Calculated properties

1. InGaZnO4 (amorphous, quench rate = 270 K/ps), O atom (bonded to 1 In, 1 Ga and 2 Zn; 2.95 Å from the defect) at interstitial H (charge -1; as a hydroxyl; nearest metals Zn at 2.4 Å, Zn at 2.4 Å, In at 2.5 Å, Ga at 2.6 Å and In at 2.6 Å): r²SCAN (remark: such values missed their lab check; a learned potential made the glass; metals trap two of the electrons, and in HSE06 such forms are almost never as stable as charge +1) oxygen-17 quadrupolar coupling C_Q -2.38 MHz, quadrupolar asymmetry parameter η_Q 0.89
2. amorphous indium gallium zinc oxide with an atomic ratio of In:Ga:Zn = 1:1:2, O atom (bonded to 1 Ga and 3 Zn; 3.23 Å from the defect) at interstitial H (charge +1; as a hydroxyl; nearest metals Zn at 2.5 Å, Zn at 2.6 Å, In at 2.8 Å, Zn at 2.8 Å and Zn at 2.9 Å): r²SCAN (remark: such values missed their lab check; a learned potential made the glass) oxygen-17 quadrupolar coupling C_Q 3.47 MHz, quadrupolar asymmetry parameter η_Q 0.78
3. amorphous In-Ga-Zn oxide (In:Ga:Zn = 1:3:2), O atom (bonded to 1 In and 2 Ga; 2.69 Å from the defect) at an O vacancy holding two H (charge 0; as two H on metals; the missing O was bonded to 2 In, 1 Ga and 1 Zn; nearest metals In at 1.6 Å, Ga at 1.8 Å, Zn at 2.7 Å, In at 3.3 Å and Ga at 3.8 Å): r²SCAN (remark: such values missed their lab check; a learned potential made the glass; the structure isn't a minimum in HSE06; includes a lasting rearrangement of the glass) oxygen-17 quadrupolar coupling C_Q 4.13 MHz, quadrupolar asymmetry parameter η_Q 0.78
4. amorphous indium gallium zinc oxide with an atomic ratio of In:Ga:Zn = 2:1:1, O atom (bonded to 1 In and 2 Ga; 3.25 Å from the defect) at an O vacancy holding one H (charge -1; as H on metal; the missing O was bonded to 2 In and 1 Ga; nearest metals Ga at 1.5 Å, In at 1.7 Å, In at 2.3 Å, Ga at 3.8 Å and In at 3.9 Å): LAK on r2SCAN geometries (remark: such values missed their lab check; a learned potential made the glass; metals trap two of the electrons, and in HSE06 such forms are almost never as stable as charge +1) oxygen-17 quadrupolar coupling C_Q 4.54 MHz